First-principles data

Within PBEsol ΔSCF on r2SCAN+rVV10 geometries, a surface Ti atom (bonded to 5 O, and to F of the adsorbate; 2.4 Å below the adsorbate-free surface's top heavy atom) beside reacted F2 (split into 2 × F (on Ti)) on chlorinated rutile TiO2(110), with 2.6 terminal Cl and 2.6 bridging Cl per nm² (coverage = 0.87/nm2) (remark: its lab check passed, but had no case like this; its calibration, in a metal, may not carry over; other products may be lower; less sure for a transition metal in a compound) is found to have a Ti 2p3/2 binding energy (referenced to the vacuum level of the adsorbate-free surface, calibrated to one measured line) of 463.74 eV.
Within PBEsol ΔSCF on r2SCAN+rVV10 geometries, a surface Ti atom (bonded to 5 N, and to Cl of the adsorbate; 0.1 Å below the adsorbate-free surface's top heavy atom; one of 4 alike) beside the adsorbed product of the step Si2Cl6 → SiCl3* + SiCl3* (SiCl3 = trichlorosilyl) on clean (100)-oriented TiN surface (coverage = 0.86/nm2) (remark: its lab check passed, but had no case like this; its calibration, in a metal, may not carry over; the product may have lower forms) is found to have a BE(Ti 2p3/2) relative to the Fermi edge with single-line experimental calibration of 454.93 eV.
A surface Ti atom (bonded to 7 Si, and to 5 C of the adsorbate; 0.4 Å above the adsorbate-free surface's top heavy atom) beside reacted TiCp(NMe2)3 (split into C6H18N3Ti (on Si and Ti) and C5H5 (on Ti)) on bare C54-TiSi2(001) (coverage 0.64 per nm²) was studied in PBEsol ΔSCF on r2SCAN+rVV10 geometries (remark: its lab check passed, but had no case like this; the thin slab distorts; the surface is metastable, as it has a lower form; its calibration, in a metal, may not carry over; other products may be lower), where its BE(Ti 2p3/2) relative to the Fermi edge with single-line experimental calibration equals 454.22 eV.